{"formula": "unpassivated silicon (100) in the p(2×2) tilted-dimer structure", "case": "C atom (bonded to 2 C and O) of intact adsorbed hexafluoroacetylacetone (enol), coverage = 0.85/nm2", "xc": "HSE06 ΔSCF on r2SCAN+rVV10 geometries", "remark": "not checked against measurements; less sure, as electrons probably drifted into a level that the hole pulls down", "core-level C 1s binding-energy shift (relative to C bonded to O and 2 C in gaseous Hhfac, 1.23, 1.43 and 1.54 Å from its heavy neighbours) [eV]": -2.90}
{"formula": "bare alpha-Al2O3 (0001)", "case": "C atom (bonded to 3 H and C, and to Al of the surface) of intact adsorbed GaEt3, coverage = 0.73/nm2", "xc": "HSE06 ΔSCF on r2SCAN+rVV10 geometries", "remark": "not checked against measurements; at best metastable, as a reacted form is lower", "core-level C 1s binding-energy shift (relative to C bonded to 3 H and C in gaseous GaEt3) [eV]": 0.46}
{"formula": "Ru(0001)-(2×2) with 0.25 ML of O in hcp sites", "case": "C atom (in C7H9; bonded to 3 H and C) of the adsorbed product of the step Ru(EtCp)2 → Ru(EtCp)* + EtCp*, coverage = 0.99/nm2", "xc": "RPBE ΔSCF on r2SCAN+rVV10 geometries", "remark": "not checked against measurements; the product may have lower forms; the hole is probably overscreened in this small cell", "core-level C 1s binding-energy shift (relative to C bonded to 3 H and C in gaseous Ru(EtCp)2, after adding the adsorbate-free surface's work function) [eV]": 0.13}
{"formula": "amorphous SiO2 surface with OH at an areal density of 4.1 nm⁻²", "case": "C atom (in C4H12NSi; bonded to 3 H and C; one of 3 alike) of the adsorbed product of the step O-H* + SiH2(NHtBu)2 → O-SiH2(NHtBu)* + tBuNH2, coverage = 0.69/nm2", "xc": "PBEsol ΔSCF on r2SCAN+rVV10 geometries", "remark": "not checked against measurements; one small patch, and a learned potential made the glass; the surface is metastable, as it has a lower form; the product may have lower forms", "core-level C 1s binding-energy shift (relative to C bonded to 3 H and C in gaseous SiH2(NHtBu)2) [eV]": -0.22}
{"formula": "β-silicon nitride", "sg": "P6_3/m, No. 176", "case": "C–vacancy complex (CSi–VN), charge +3, on the N site with 3 Si at 1.73 Å, atom: C with 3 N at 1.38 to 1.40 Å, part of the defect", "xc": "HSE06 ΔSCF on r2SCAN geometries", "remark": "such values missed their lab check", "core-level C 1s binding-energy shift (relative to C on Si's site at charge 0) [eV]": 1.04}
{"formula": "hydroxylated monoclinic HfO2(-111) surface (2.3 terminal OH/nm², 2.3 bridging OH/nm²)", "case": "C atom (in C9H24HfN3; bonded to 2 H, N and C; one of 3 alike) of the adsorbed product of the step O-H* + Hf(NEtMe)4 → O-Hf(NEtMe)3* + HNEtMe, coverage = 0.76/nm2", "xc": "PBEsol ΔSCF on r2SCAN+rVV10 geometries", "remark": "not checked against measurements; the product may have lower forms", "core-level C 1s binding-energy shift (relative to C bonded to 2 H, N and C in gaseous Hf(NEtMe)4) [eV]": -0.51}
{"formula": "clean C54 TiSi2(001) surface", "case": "C atom (bonded to 3 H and C; one of 2 alike) of intact adsorbed AlMe2(OiPr), coverage = 0.64/nm2", "xc": "RPBE ΔSCF on r2SCAN+rVV10 geometries", "remark": "not checked against measurements; the thin slab distorts; the surface is metastable, as it has a lower form; a bond of the surface opens", "core-level C 1s binding-energy shift (relative to C bonded to 3 H and C in gaseous AlMe2(OiPr), after adding the adsorbate-free surface's work function) [eV]": -1.39}
{"formula": "clean NiAl(110) surface", "case": "C atom (bonded to H and 2 C; one of 3 alike) of intact adsorbed pyridine, coverage = 1.08/nm2", "xc": "RPBE ΔSCF on r2SCAN+rVV10 geometries", "remark": "not checked against measurements; a charge-transfer final state, so the main line may lie higher", "core-level C 1s binding-energy shift (relative to C bonded to H and 2 C in gaseous pyridine, 1.39 and 1.39 Å from its heavy neighbours, after adding the adsorbate-free surface's work function) [eV]": -0.99}